Computed values

Crystal	Symmetry	Functional	g(EF) [per eV per atom]
LaTaN2	Pnma	DFT-r2SCAN	0.28
HfZr14Nb	Amm2	DFT-r2SCAN	1.01
TaVW	Imma	DFT-r2SCAN	0.44
HfZrFeIr	F-43m	DFT-r2SCAN	0.39
CoZnSn	P2_1/m	DFT-r2SCAN	0.39
Ca3PdGa3	C2/m	DFT-r2SCAN	0.54
Zr2Ti	Cmcm	DFT-r2SCAN	0.67
Sr3Au2Bi2	C2/m	r2SCAN+rVV10	0.40
Au2Zn8Ga	C2/m	DFT-r2SCAN	0.27
HfZrBiAs	P-3m1	DFT-r2SCAN	0.26
Sr2AuZn3Ge4	P-4m2	DFT-r2SCAN	0.29
WRh2Pt	Amm2	DFT-r2SCAN	0.67